Relaxed structures from a DFT study of interstitial N in Al4Sb3As (P-43m)

They can include metastable forms and reference structures, such as a clean host or a free molecule. Learned potentials proposed many of the starting structures, and made any amorphous part.

A periodic cell (Al24As6NSb18, charge -3), relaxed in r2SCAN+rVV10:
49
Lattice="-6.0351 -6.0351 6.0351 -6.0351 6.0351 6.0351 -6.0351 0 -12.0703" pbc="T T T"
Al -7.39 1.467 -7.543
Sb -9.034 -2.787 -6.019
As -5.991 0.033 -6.01
Sb -9.034 2.816 -6.018
Al -10.184 -4.933 -4.934
Al -13.422 -1.529 -4.61
Al -7.456 -1.335 -4.544
Al -10.68 1.467 -4.494
Al -4.626 1.533 -4.526
Al -13.478 4.538 -4.528
Sb -11.884 -3.136 -3.142
Sb -6.042 -3.013 -3.008
Sb -3.019 0.024 -3.046
Sb -9.043 0.038 -2.944
Sb -12.217 2.898 -2.856
Al -10.623 -1.494 -1.472
Al -7.423 1.528 -1.458
Al -4.577 -1.413 -1.449
Al -10.677 4.508 -1.394
Al -16.196 -1.068 -1.065
Al -13.911 1.112 -1.077
N -15.063 0.033 0.009
As -11.927 -0.001 0.017
As -6.015 0.041 0.015
As -0.103 -0.008 0.017
Sb -9.029 -2.986 0.05
Sb -9.013 3.025 0.061
Al -13.937 -1.066 1.092
Al -7.453 -1.415 1.479
Al -10.566 1.438 1.48
Al -4.608 1.528 1.491
Al -7.413 4.559 1.517
Sb -12.213 -2.865 2.907
Sb -5.991 -3.015 3.04
Sb -2.991 0.035 2.976
Sb -9.009 0.023 3.079
Sb -15.097 -0.019 3.244
Sb -5.855 3.173 3.158
Al -10.654 -1.477 4.547
Al -7.497 -4.598 4.591
Al -4.576 -1.336 4.577
Al -7.406 1.537 4.561
Al -13.502 1.46 4.667
Sb -9.056 -3.01 6.005
As -6.04 0.035 6.042
Sb -9.041 3.053 6.019
As -12.05 0 6.05
Al -10.6 1.459 7.435
Sb -9.001 -0.017 8.854

A periodic cell (Al24As6NSb18, charge -1), relaxed in r2SCAN+rVV10 with forces of up to 0.17 eV/Å left:
49
Lattice="-6.0351 -6.0351 6.0351 -6.0351 6.0351 6.0351 -6.0351 0 -12.0703" pbc="T T T"
Al -7.207 1.219 -7.745
Sb -8.889 2.878 -6.183
As -6.014 -0.101 -5.999
Sb -9.293 -3.055 -5.813
Al -7.551 -1.457 -4.569
Al -4.594 1.423 -4.61
Al -10.611 1.552 -4.613
Al -10.873 -4.752 -4.298
N -12.021 -4.347 -2.978
Sb -6.072 -2.966 -2.977
Sb -3.001 0.013 -3.028
Sb -8.985 0.147 -3.032
Sb -12.114 3.03 -2.967
Sb -12.42 -2.317 -2.729
Al -16.547 -1.48 -1.455
Al -7.406 1.519 -1.452
Al -4.589 -1.411 -1.446
Al -10.52 -1.208 -1.392
Al -10.575 4.55 -1.431
Al -13.626 1.54 -1.337
Sb -9.096 -3.034 -0.073
As -6.025 0.024 0.005
Sb -9.011 3.01 0.03
As -12.061 0.132 0.065
Al -13.465 -1.501 1.353
Al -7.53 -1.447 1.394
Al -7.453 4.629 1.419
Al -4.559 1.436 1.474
Al -10.632 1.534 1.515
Sb -11.989 -2.979 2.999
Sb -6.1 -2.983 3.012
Sb -15.029 -0.117 2.978
Sb -3.054 -0.095 3.014
Sb -9.04 0.03 2.996
Sb -5.982 3.084 2.965
Al -13.533 1.411 4.536
Al -7.463 1.533 4.487
Al -7.449 -4.622 4.601
Al -4.63 -1.465 4.625
Al -10.557 -1.437 4.598
As -6.018 0.144 5.934
As -12.052 0.027 6.005
Sb -9.066 3.013 5.986
As -6.011 5.955 6.012
Sb -8.997 -3.024 6.066
Al -7.516 -1.205 7.328
Al -10.673 1.523 7.47
Al -7.5 4.557 7.451
Sb -9.098 0.127 9.036

A periodic cell (Al24As6NSb18, charge +1), relaxed in r2SCAN+rVV10 with forces of up to 0.11 eV/Å left:
49
Lattice="-6.0351 -6.0351 6.0351 -6.0351 6.0351 6.0351 -6.0351 0 -12.0703" pbc="T T T"
Al -7.442 1.45 -7.595
Sb -9.027 2.999 -6.158
Sb -9.01 -2.989 -6.145
As -12.033 0.011 -6.053
As -6.146 0.06 -5.959
Al -10.363 -4.841 -4.821
Al -13.393 -1.542 -4.62
Al -7.563 -1.453 -4.574
Al -10.572 1.475 -4.643
Al -4.755 1.607 -4.554
Sb -11.859 -3.222 -3.161
Sb -12.014 3.121 -3.144
Sb -14.926 -0.06 -3.011
Sb -9.066 0.04 -3.022
Sb -3.123 0.115 -3.039
Al -10.603 -1.507 -1.563
Al -13.409 1.533 -1.551
Al -4.598 -1.437 -1.485
Al -7.528 1.516 -1.458
Al -10.829 4.504 -1.243
As -6.052 0.033 -0.071
As -11.963 0.05 -0.144
Sb -9.083 -3.036 -0.015
Sb -9.079 3.015 0.095
Al -13.796 -1.048 1.051
Al -1.432 -1.379 1.329
Al -7.452 -1.438 1.397
Al -4.601 1.46 1.387
Al -10.616 1.379 1.483
Al -7.524 4.667 1.494
N -15.044 0.083 1.759
Sb -3.012 0.016 2.938
Sb -5.992 -2.991 2.974
Sb -12.351 -2.698 3.021
Sb -9.028 -0.047 3.018
Sb -12.082 3.003 2.98
Sb -6.067 3.012 2.955
Sb -14.81 -0.262 3.729
Al -7.478 -4.544 4.52
Al -4.567 -1.403 4.539
Al -10.637 -1.416 4.624
Al -7.456 1.437 4.567
Al -13.212 1.533 4.842
Sb -9.039 -3.017 6.005
Sb -9.03 3.033 5.979
As -11.909 0.012 6.233
Al -10.441 1.473 7.583
Al -10.616 -1.471 10.517
As -12.059 0 11.919

A periodic cell (Al24As6NSb18, charge +3), relaxed in r2SCAN+rVV10 with forces of up to 0.20 eV/Å left:
49
Lattice="-6.0351 -6.0351 6.0351 -6.0351 6.0351 6.0351 -6.0351 0 -12.0703" pbc="T T T"
Sb -8.987 -0.014 -9.094
Al -10.592 -1.518 -7.493
Al -7.766 0.931 -6.913
Sb -9.058 -3.023 -5.965
Sb -9.026 3.095 -5.954
As -5.866 -0.123 -5.904
As -11.991 -5.835 -5.85
Al -13.396 4.587 -4.62
Al -7.396 -1.54 -4.522
Al -10.599 1.408 -4.506
Al -10.726 -4.2 -4.193
Sb -13.685 -3.011 -2.988
N -11.638 -3.001 -3.035
Sb -9.053 -0.117 -3.026
Sb -2.96 0.021 -2.991
Sb -15.023 0.057 -2.958
Sb -12.035 3.029 -2.98
Sb -6.051 3.006 -2.995
Al -10.74 -1.833 -1.828
Al -4.55 -1.477 -1.49
Al -10.508 4.55 -1.458
Al -7.499 1.395 -1.447
Al -16.692 -1.325 -1.33
Al -13.43 1.447 -1.349
As -11.983 -0.18 -0.168
Sb -9.09 -3.044 -0.106
As -6.005 -0.03 -0.033
Sb -8.998 2.979 0.023
Al -7.502 -1.477 1.347
Al -10.586 1.325 1.351
Al -4.638 1.451 1.446
Al -7.464 4.614 1.434
Al -10.553 -4.532 1.497
Al -13.442 -1.34 1.477
Sb -6.001 -3.018 2.949
Sb -8.995 -0.04 2.989
Sb -15.109 0.08 3.019
Sb -11.987 2.893 3.011
Sb -5.953 3.135 3.016
Al -7.459 1.54 4.462
Al -7.367 -4.605 4.584
Al -10.64 -1.407 4.553
Al -13.478 1.415 4.607
As -5.903 0.144 5.876
Sb -8.996 -3.054 6.008
As -12.032 -0.01 6.04
Sb -8.976 3.045 6.022
Al -7.746 -0.924 6.976
Al -10.592 1.47 7.402

A periodic cell (Al24As6NSb18, charge -2, atomic moments summing to 0.5 μB), relaxed in r2SCAN+rVV10 with forces of up to 0.26 eV/Å left:
49
Lattice="-6.0351 -6.0351 6.0351 -6.0351 6.0351 6.0351 -6.0351 0 -12.0703" pbc="T T T"
Sb -9.019 0.026 -9.084
Al -7.372 1.45 -7.55
Sb -9.031 -2.792 -6.016
As -12.068 0.021 -6.019
As -5.986 0.027 -6.012
Sb -9.039 2.785 -6.016
Al -10.195 -4.931 -4.939
Al -13.435 -1.531 -4.619
Al -7.45 -1.339 -4.545
Al -10.695 1.45 -4.479
Al -4.62 1.533 -4.55
Al -13.471 4.541 -4.52
Sb -11.889 -3.14 -3.154
Sb -6.039 -3.013 -3.005
Sb -3.035 0.034 -3.041
Sb -9.042 0.029 -2.948
Sb -12.211 2.9 -2.845
Al -10.638 -1.49 -1.474
Al -7.434 1.516 -1.451
Al -4.581 -1.411 -1.445
Al -10.664 4.51 -1.385
Al -16.216 -1.058 -1.062
Al -13.915 1.109 -1.077
Sb -9.035 -2.974 0.041
N -15.072 0.028 0.007
As -11.927 0.007 0.019
As -6.018 0.043 0.021
As -0.117 -0.002 0.016
Sb -8.979 3.028 0.087
Al -13.935 -1.06 1.089
Al -7.455 -1.416 1.48
Al -10.563 1.446 1.483
Al -4.564 1.506 1.469
Al -7.396 4.614 1.527
Sb -12.215 -2.891 2.903
Sb -5.997 -3.013 3.04
Sb -8.993 0.038 3.076
Sb -5.856 3.128 3.145
Sb -15.096 -0.014 3.241
Al -10.664 -1.453 4.528
Al -7.502 -4.592 4.581
Al -4.576 -1.348 4.576
Al -7.413 1.527 4.611
Al -13.507 1.47 4.665
Sb -9.064 -3.001 5.981
As -12.044 0.016 6.04
Sb -9.039 3.065 6.034
Al -10.608 1.472 7.434
Sb -9.012 -0.012 8.845

A periodic cell (Al24As6NSb18, atomic moments summing to 0.5 μB), relaxed in r2SCAN+rVV10 with forces of up to 0.14 eV/Å left:
49
Lattice="-6.0351 -6.0351 6.0351 -6.0351 6.0351 6.0351 -6.0351 0 -12.0703" pbc="T T T"
Al -7.427 1.444 -7.591
Sb -8.996 -2.977 -6.158
Sb -9.022 2.995 -6.178
As -12.03 0.01 -6.055
As -6.135 0.054 -5.953
Al -10.323 -4.841 -4.827
Al -10.552 1.469 -4.654
Al -13.381 -1.551 -4.615
Al -7.549 -1.447 -4.574
Al -4.711 1.576 -4.539
Sb -11.832 -3.227 -3.153
Sb -12.003 3.104 -3.145
Sb -14.934 -0.056 -3.026
Sb -9.06 0.031 -3.019
Sb -3.092 0.077 -3.037
Al -13.406 1.524 -1.552
Al -10.601 -1.498 -1.535
Al -4.613 -1.436 -1.483
Al -7.514 1.548 -1.492
Al -10.829 4.509 -1.244
As -11.993 0.035 -0.133
As -6.057 0.054 -0.068
Sb -9.075 -2.969 0.052
Sb -9.099 2.99 0.09
Al -13.779 -1.111 1.126
Al -1.42 -1.385 1.338
Al -7.463 -1.389 1.435
Al -4.584 1.468 1.381
Al -10.629 1.37 1.485
Al -7.525 4.64 1.468
N -15.041 0.059 1.735
Sb -12.292 -2.749 2.933
Sb -2.999 0.023 2.929
Sb -5.993 -2.987 2.974
Sb -12.098 2.996 2.991
Sb -6.059 3.01 2.953
Sb -9.037 -0.014 3.06
Sb -14.875 -0.222 3.746
Al -7.479 -4.546 4.52
Al -4.556 -1.399 4.528
Al -10.664 -1.429 4.596
Al -7.46 1.461 4.586
Al -13.322 1.57 4.839
Sb -9.041 -3 5.993
Sb -9.042 3.046 5.997
As -11.955 0.022 6.188
Al -10.475 1.454 7.559
Al -10.613 -1.471 10.516
As -12.051 0.005 11.924

A periodic cell (Al24As6NSb18, charge +2, atomic moments summing to 0.5 μB), relaxed in r2SCAN+rVV10 with forces of up to 0.14 eV/Å left:
49
Lattice="-6.0351 -6.0351 6.0351 -6.0351 6.0351 6.0351 -6.0351 0 -12.0703" pbc="T T T"
Al -7.44 1.446 -7.601
Sb -9.044 2.984 -6.165
Sb -8.984 -2.996 -6.141
As -12.041 0.008 -6.046
As -6.127 0.073 -5.972
Al -10.373 -4.851 -4.821
Al -13.398 -1.547 -4.622
Al -7.549 -1.439 -4.578
Al -10.581 1.466 -4.642
Al -4.752 1.613 -4.553
Sb -11.863 -3.228 -3.176
Sb -12.012 3.123 -3.144
Sb -14.924 -0.067 -3.013
Sb -9.07 0.041 -3.028
Sb -3.127 0.121 -3.034
Al -10.607 -1.519 -1.567
Al -13.406 1.518 -1.557
Al -4.593 -1.418 -1.466
Al -7.53 1.51 -1.459
Al -10.83 4.484 -1.23
As -11.969 0.039 -0.147
As -6.06 0.035 -0.072
Sb -9.086 -3.026 -0.01
Sb -9.063 3.014 0.104
Al -13.811 -1.074 1.034
Al -1.423 -1.367 1.327
Al -7.453 -1.429 1.398
Al -4.613 1.458 1.383
Al -10.63 1.372 1.476
Al -7.522 4.679 1.499
N -15.061 0.059 1.763
Sb -3.019 0.007 2.937
Sb -5.995 -2.984 2.977
Sb -12.349 -2.689 3.037
Sb -9.02 -0.033 3.017
Sb -12.072 3.011 2.978
Sb -6.07 3.01 2.952
Sb -14.747 -0.293 3.721
Al -7.484 -4.532 4.522
Al -10.631 -1.398 4.627
Al -4.583 -1.407 4.557
Al -7.447 1.442 4.572
Al -13.203 1.579 4.863
Sb -9.046 -3.013 6.004
Sb -9.038 3.028 5.982
As -11.917 0.025 6.224
Al -10.446 1.479 7.594
Al -10.619 -1.475 10.506
As -12.061 -0.002 11.901

A periodic cell (Al24As6NSb18, atomic moments summing to 0.5 μB), relaxed in r2SCAN+rVV10 with forces of up to 0.12 eV/Å left:
49
Lattice="-6.0351 -6.0351 6.0351 -6.0351 6.0351 6.0351 -6.0351 0 -12.0703" pbc="T T T"
Sb -9.045 0.104 -9.043
Al -10.448 -1.477 -7.476
Al -7.469 1.504 -7.468
As -6.028 0.028 -6.056
Sb -8.903 -3.008 -5.983
As -11.948 -0.112 -6.044
Sb -9.071 3.047 -6.036
Al -10.587 -4.51 -4.595
Al -10.644 1.481 -4.6
Al -7.356 -1.422 -4.489
Sb -12.263 3.129 -3.268
Sb -3.02 0.116 -3.075
Sb -12.044 -2.97 -3.001
Sb -15.083 -0.033 -3.006
Sb -9.043 0.046 -3.037
Sb -5.823 -2.899 -2.8
Al -10.732 4.614 -1.589
Al -13.483 1.499 -1.527
Al -7.504 1.522 -1.477
Al -16.68 -1.409 -1.415
Al -10.594 -1.382 -1.448
Al -4.316 -1.17 -1.17
Sb -9.024 -2.989 -0.052
N -2.984 -1.711 -0.05
Sb -9.19 3.024 -0.094
As -12.064 0.065 -0.018
As -6.062 0.143 0.023
Al -1.698 -1.197 1.136
Al -10.629 -4.52 1.385
Al -13.536 -1.387 1.403
Al -7.45 -1.425 1.371
Al -7.653 4.553 1.409
Al -10.642 1.498 1.492
Al -4.625 1.55 1.503
Sb -12.089 -2.969 2.964
Sb -5.958 -2.922 2.976
Sb -9.044 -0.052 2.958
Sb -15.082 0.046 2.995
Sb -6.109 3.113 3.034
Al -7.441 -4.49 4.506
Al -7.253 1.222 4.455
Al -10.629 -1.457 4.574
Al -13.477 1.477 4.56
As -5.998 -5.891 5.984
Sb -9.051 -3.009 6.021
As -12.188 -0.115 6.017
Sb -9.1 2.287 5.956
Al -7.47 -1.457 7.464
Al -10.848 1.235 7.583

A periodic cell (Al24As6NSb18, charge -1), relaxed in r2SCAN+rVV10 with forces of up to 0.34 eV/Å left:
49
Lattice="-6.0351 -6.0351 6.0351 -6.0351 6.0351 6.0351 -6.0351 0 -12.0703" pbc="T T T"
Sb -9.003 -0.029 -9.005
Al -7.545 1.678 -7.56
Al -10.605 -1.506 -7.47
As -5.727 0.626 -6.341
N -6.202 -1.224 -6.097
Sb -9.139 -3.189 -6.032
Sb -9.126 3.116 -6.046
Al -7.349 -1.707 -4.792
Al -10.574 1.402 -4.639
Al -10.686 -4.699 -4.536
Sb -8.879 -0.076 -3.216
Sb -12.067 -2.92 -3.128
Sb -3.074 -0.029 -3.068
Sb -12.081 2.903 -3.085
Al -10.55 -1.406 -1.558
Al -4.634 -1.494 -1.485
Al -13.553 1.391 -1.498
Al -7.47 1.408 -1.508
Al -10.904 4.404 -1.246
As -12.044 -0.016 -0.06
Sb -9.003 -2.925 -0.025
As -5.992 0.017 -0.019
As -0.089 -0.016 -0.013
Sb -9.06 2.92 -0.034
Al -13.55 -1.379 1.438
Al -7.442 -1.403 1.427
Al -7.531 4.538 1.403
Al -10.573 -4.377 1.536
Al -10.62 1.398 1.454
Al -4.544 1.421 1.475
Sb -6.06 -3.02 3.011
Sb -9.054 -0.038 3.032
Sb -6.058 3.006 2.982
Sb -12.11 -2.919 3.064
Sb -15.237 -0.163 3.114
Sb -12.113 2.886 3.057
Al -7.542 -4.609 4.552
Al -10.657 -1.415 4.641
Al -13.63 1.361 4.59
Al -7.496 1.454 4.557
Al -4.667 4.616 4.562
Sb -9.068 -3.024 6.023
As -6.015 0.016 5.96
Sb -9.087 3.003 6.019
As -12.124 0.004 6.067
Al -7.481 -1.399 7.387
Al -10.661 1.446 7.482
Al -7.495 4.53 7.481
Sb -9.094 -0.042 9.002

A periodic cell (Al24As6NSb18, charge -1), relaxed in r2SCAN+rVV10 with forces of up to 0.23 eV/Å left:
49
Lattice="-6.0351 -6.0351 6.0351 -6.0351 6.0351 6.0351 -6.0351 0 -12.0703" pbc="T T T"
Sb -9.027 -0.007 -9.06
Al -7.431 1.488 -7.553
As -5.92 0.035 -6.154
Sb -8.995 -3.038 -6.11
Sb -9.036 3.079 -6.134
As -12.051 -5.992 -5.984
Al -7.271 -1.467 -4.778
Al -10.685 1.493 -4.84
Al -13.459 -1.461 -4.587
Al -13.471 4.559 -4.567
Al -10.608 -4.479 -4.539
Al -4.634 1.46 -4.547
Sb -9.347 -0.411 -3.724
Sb -3.05 0.038 -2.96
Sb -11.995 2.944 -3.035
Sb -6.079 -2.964 -2.943
Sb -11.943 -2.852 -2.882
Sb -6.268 2.811 -2.931
N -9.183 0.178 -1.713
Al -13.515 1.386 -1.501
Al -10.553 4.565 -1.495
Al -4.617 -1.403 -1.385
Al -7.791 1.215 -1.255
Al -10.385 -1.114 -1.242
Sb -9.079 -3.024 0.068
As -12.139 0.023 0.084
As -6.057 0 0.096
Sb -9.088 3.072 0.108
Al -13.534 -1.496 1.48
Al -7.489 -1.485 1.505
Al -10.712 1.499 1.498
Al -4.592 1.461 1.488
Al -7.509 4.642 1.499
Sb -6.032 -3.056 3.046
Sb -9.189 -0.071 2.995
Sb -15.079 0.011 2.988
Sb -6.075 3.032 3.037
Al -7.608 1.421 4.503
Al -7.498 -4.584 4.642
Al -10.755 -1.563 4.58
Al -4.574 -1.449 4.564
Al -13.58 1.461 4.612
As -6.13 0.004 5.893
As -12.108 0 6.026
Sb -9.056 3.038 6.031
Sb -9.068 -3.005 6.067
Al -10.638 1.455 7.448
Sb -9.062 -0.008 8.975
Al -10.637 -1.385 10.6

A periodic cell (Al24As6NSb18, charge +1), relaxed in r2SCAN+rVV10 with forces of up to 0.12 eV/Å left:
49
Lattice="-6.0351 -6.0351 6.0351 -6.0351 6.0351 6.0351 -6.0351 0 -12.0703" pbc="T T T"
Sb -9.011 0.083 -9.087
Al -10.382 -1.51 -7.505
Al -7.45 1.498 -7.494
As -6.026 0.033 -6.055
Sb -9.056 3.089 -6.108
Sb -8.873 -3.025 -5.98
As -11.861 -0.156 -6.042
Al -10.593 -4.503 -4.61
Al -10.601 1.504 -4.629
Al -4.609 1.501 -4.616
Al -7.35 -1.41 -4.483
Sb -12.231 3.126 -3.287
Sb -12.027 -2.96 -3.005
Sb -9.03 0.06 -3.042
Sb -3.049 0.084 -3.025
Sb -5.853 -2.912 -2.784
Al -10.734 4.627 -1.59
Al -13.443 1.514 -1.531
Al -7.503 1.526 -1.466
Al -10.582 -1.377 -1.446
Al -4.347 -1.22 -1.116
Sb -9.22 3.005 -0.095
Sb -9.038 -2.952 0.026
N -3.001 -1.853 -0.025
As -12.066 0.05 -0.022
As -6.066 0.151 0.048
Al -1.669 -1.226 1.087
Al -13.546 -1.38 1.403
Al -7.465 -1.355 1.437
Al -7.714 4.523 1.429
Al -10.684 1.507 1.49
Al -4.608 1.553 1.503
Sb -12.105 -2.962 2.967
Sb -5.972 -2.906 2.979
Sb -15.1 0.06 2.993
Sb -6.094 3.134 3.023
Sb -9.083 0.047 3.065
Al -7.461 -4.481 4.499
Al -7.118 1.22 4.498
Al -10.661 -1.463 4.593
Al -13.533 1.504 4.58
As -5.996 -5.878 5.949
Sb -9.054 -2.996 6.018
As -12.28 -0.156 5.996
Sb -9.057 2.168 6.012
Al -7.436 -1.466 7.435
Al -10.995 1.22 7.53
Sb -9.009 0.06 8.951
Al -10.632 -1.343 10.59

A periodic cell (Al24As6NSb18, charge +1), relaxed in r2SCAN+rVV10 with forces of up to 0.23 eV/Å left:
49
Lattice="-6.0351 -6.0351 6.0351 -6.0351 6.0351 6.0351 -6.0351 0 -12.0703" pbc="T T T"
Al -7.536 -1.31 -10.444
Sb -9.015 0.25 -8.737
Al -10.61 -1.435 -7.42
Al -7.129 1.68 -7.112
Sb -9.783 2.831 -6.161
Sb -8.996 -3.015 -6.024
As -5.829 -0.088 -6.026
As -12.175 -5.911 -5.92
N -7.779 2.934 -5.941
Al -10.517 -4.637 -4.562
Al -7.357 -1.479 -4.62
Al -4.46 1.404 -4.553
Al -13.606 -1.6 -4.495
Al -10.843 1.123 -4.457
Sb -8.902 0.011 -3.064
Sb -11.951 -3.036 -3.017
Sb -15.075 -0.024 -2.951
Sb -2.952 -0.027 -2.954
Sb -12.052 3.035 -3.017
Al -10.481 -1.433 -1.495
Al -10.457 4.539 -1.512
Al -4.556 -1.459 -1.401
Al -13.466 1.424 -1.418
Al -7.371 1.463 -1.442
As -11.931 0.012 -0.062
Sb -8.982 -3.081 -0.05
As -6.001 -0.02 0.049
Sb -8.961 2.986 0
Al -13.263 -1.699 1.148
Al -7.46 -1.485 1.45
Al -10.549 1.444 1.454
Al -7.46 4.599 1.457
Al -4.606 1.417 1.555
Sb -14.923 -0.215 2.803
Sb -11.952 -3.034 3.017
Sb -9.017 -0.013 3.046
Sb -12.001 2.993 3.031
Sb -6.009 -3.001 3.064
Sb -6.085 3.003 3.086
Al -13.484 1.349 4.489
Al -7.519 -4.512 4.633
Al -10.602 -1.429 4.62
Al -7.536 1.452 4.695
As -12.049 0.001 6.049
Sb -9.149 -3.057 6.097
As -6.202 -0.172 6.087
Sb -9.051 3.077 6.179
Al -10.625 1.438 7.536
Al -10.846 -1.208 10.615

A periodic cell (Al24As6NSb18, charge -1), relaxed in r2SCAN+rVV10 with forces of up to 0.32 eV/Å left:
49
Lattice="-6.0351 -6.0351 6.0351 -6.0351 6.0351 6.0351 -6.0351 0 -12.0703" pbc="T T T"
Al -7.55 1.508 -7.528
Sb -9.01 -3.006 -6.127
As -6.118 0.135 -6.055
Sb -9.104 3.027 -6.045
Al -10.588 -4.554 -4.683
Al -7.391 -1.512 -4.653
Al -10.6 1.396 -4.596
Al -13.42 4.581 -4.578
Al -4.685 1.518 -4.506
Sb -12.082 -3.054 -3.096
Sb -9.031 -0.133 -3.116
Sb -2.977 0.067 -3.042
Sb -11.978 2.998 -2.967
Sb -6.247 2.955 -2.815
Al -4.558 -1.507 -1.585
Al -10.64 -1.504 -1.518
Al -13.477 1.394 -1.456
Al -10.665 4.818 -1.496
Al -7.787 1.265 -1.244
N -9.207 1.674 -0.219
As -6.016 -0.096 -0.067
Sb -9.096 -3.028 0.011
As -12.114 -0.144 -0.034
Sb -9.3 3.695 0.394
Al -10.37 1.213 1.104
Al -7.444 -1.499 1.425
Al -4.587 1.395 1.355
Al -7.238 4.802 1.431
Al -13.546 -1.508 1.482
Sb -11.919 2.859 2.821
Sb -15.069 0.083 2.942
Sb -6.008 2.997 2.941
Sb -5.99 -3.042 3
Sb -9.022 -0.07 2.992
Sb -3.003 -0.002 2.954
Al -4.565 -1.433 4.537
Al -7.485 1.442 4.523
Al -13.494 1.534 4.529
Al -7.476 -4.549 4.592
Al -10.651 -1.452 4.552
Sb -9.066 -2.995 6.013
As -6.03 0.008 5.984
As -11.934 0.162 5.965
Sb -8.957 3.081 5.982
Al -7.469 -1.445 7.438
Al -10.503 1.531 7.443
Sb -9.021 0.003 9.012
Al -10.62 -1.448 10.566
As -12.044 0.012 12.024

A periodic cell (Al24As6NSb18, charge -1), relaxed in r2SCAN+rVV10 with forces of up to 0.17 eV/Å left:
49
Lattice="-6.0351 -6.0351 6.0351 -6.0351 6.0351 6.0351 -6.0351 0 -12.0703" pbc="T T T"
As -6.062 -0.023 -11.989
Al -7.524 -1.452 -10.557
Sb -9.058 -0.044 -8.929
Al -10.647 -1.508 -7.405
Al -7.473 1.442 -7.438
Al -10.658 4.598 -7.439
Sb -9.041 -3.059 -5.987
As -5.966 0.025 -6.021
Sb -9.065 3.027 -6.016
Al -7.437 -1.454 -4.608
Al -10.682 1.43 -4.631
Al -10.632 -4.611 -4.527
Sb -9.112 -0.037 -3.129
Sb -2.949 -0.027 -3.091
Sb -12.081 -3.024 -2.99
Sb -12.072 3.005 -3.006
Al -7.543 1.485 -1.69
Al -4.538 -1.55 -1.646
Al -10.571 -1.485 -1.454
Al -13.533 1.439 -1.461
Al -10.594 4.538 -1.412
As -5.71 0.304 -0.621
As -12.057 -0.021 -0.072
Sb -9 2.931 -0.005
Sb -8.875 -2.877 0.054
N -6.145 -0.065 1.198
Al -10.512 -4.517 1.425
Al -13.51 -1.397 1.406
Al -10.59 1.335 1.417
Al -7.435 4.542 1.426
Al -7.329 -1.317 1.7
Al -4.872 1.162 1.676
Sb -12.047 -2.95 2.923
Sb -12.06 2.912 2.919
Sb -9.137 -0.06 3.142
Sb -15.077 -0.017 3.065
Sb -6.092 3.018 3.124
Sb -6.096 -3.114 3.183
Al -13.498 1.457 4.612
Al -7.593 -4.639 4.724
Al -10.634 -1.552 4.698
Al -7.595 1.463 4.654
As -12.067 -0.017 6.047
As -6.111 -0.023 6.041
Sb -9.147 3.05 6.109
Sb -9.206 -3.173 6.258
Al -7.543 -1.495 7.48
Al -10.692 1.442 7.553
Sb -9.08 -0.017 9.069

A periodic cell (Al48As12NSb36, charge -2, atomic moments summing to 0.5 μB), relaxed in r2SCAN+rVV10 with forces of up to 0.22 eV/Å left:
97
Lattice="6.0351 12.0703 6.0351 6.0351 6.0351 -12.0703 -6.0351 12.0703 -6.0351" pbc="T T T"
Sb 3.039 24.177 -15.044
Sb 3.001 18.086 -14.867
Al 1.412 16.611 -13.429
Al 4.609 19.553 -13.449
Sb 3.024 9.043 -12.06
As 6.001 12.106 -12.079
Sb -3.006 15.091 -12.084
As 6.002 24.096 -12.082
Sb 2.983 15.024 -12.019
As -0.039 18.076 -12.033
Sb 3.001 21.123 -12.049
Al 4.665 10.568 -10.612
Al -1.454 16.619 -10.553
Al 4.578 16.629 -10.637
Al 1.436 19.525 -10.622
Al 4.571 22.673 -10.611
Al 7.455 25.492 -10.61
Al 1.381 13.494 -10.537
Sb 6.222 8.931 -9.203
Sb 3.043 12.018 -9.076
Sb 6.039 15.068 -9.054
Sb 2.988 18.042 -9.062
Sb -0.004 21.105 -9.051
Sb 6.037 21.085 -9.057
Sb 6.048 27.146 -9.066
Sb 3.019 6.033 -9.042
Sb 3.014 24.129 -9.039
Sb 9.068 24.1 -9.035
Sb -0.18 14.961 -8.907
Al 4.672 7.489 -7.545
Al 1.494 10.59 -7.485
Al 7.464 10.578 -7.537
Al 4.583 13.486 -7.499
Al 1.375 16.596 -7.498
Al 7.501 16.639 -7.491
Al 4.574 19.496 -7.509
Al 10.595 19.532 -7.488
Al 1.447 22.674 -7.477
Al 7.499 22.661 -7.484
Al 4.598 25.583 -7.486
Al -1.867 13.128 -7.125
Sb 3.053 9.003 -6.059
As 6.033 12.033 -6.054
Sb 3.024 15.073 -6.06
Sb 3.025 21.067 -6.067
As 6.064 24.124 -6.064
As 0.028 5.997 -6.027
N -3.016 12.059 -6.041
As 0.128 12.051 -6.047
Sb 9.051 15.049 -6.038
Sb -3.013 15.321 -6.039
As 0.041 18.137 -6.024
As 6.052 18.085 -6.045
As 11.952 18.083 -6.033
Al -1.881 10.972 -4.96
Al -4.164 13.128 -4.953
Al 4.624 22.642 -4.674
Al 1.377 7.55 -4.559
Al 4.578 10.602 -4.601
Al 1.48 13.501 -4.592
Al 7.478 13.483 -4.608
Al 4.595 16.629 -4.617
Al 10.586 16.637 -4.585
Al -1.408 16.741 -4.556
Al 7.487 19.546 -4.587
Al 1.415 19.613 -4.531
Sb -0.194 9.196 -3.17
Sb 3.037 24.119 -3.244
Sb 3.013 18.061 -3.059
Sb 2.989 6.075 -3.047
Sb 3.006 12.029 -3.011
Sb -0.011 15.057 -3.031
Sb 6.037 15.059 -3.025
Sb 6.028 21.106 -3.01
Sb 0.195 21.261 -2.87
Al 1.403 4.669 -1.477
Al -1.426 7.537 -1.501
Al 1.382 10.533 -1.507
Al 4.575 13.48 -1.464
Al 1.442 16.633 -1.459
Al 7.496 16.644 -1.455
Al 4.609 19.456 -1.474
Al -1.366 19.621 -1.492
Al 4.575 7.468 -1.438
Al 1.881 23.044 -1.084
Sb 3.018 9.053 -0.001
As 0.025 12.034 0.01
As 6.005 12.036 -0.012
Sb 3.021 15.065 -0.007
Sb 3.016 20.893 -0.006
Al 1.464 7.469 1.438
Al 1.464 13.481 1.445
Al 7.456 13.516 1.376
Al 4.598 16.632 1.446
Al 4.655 10.529 1.5
Sb 3.035 12.033 2.996
Sb 6.047 15.059 3.028
